Computed values

[r²SCAN] AlCoMn₂Sc₂ in C2/m (remark: doubtful: it includes the strain energy of another functional's geometry): energy of mixing from Sc2Mn3Al and Sc2Co3Al in the R-3m structure = -64.77 meV/atom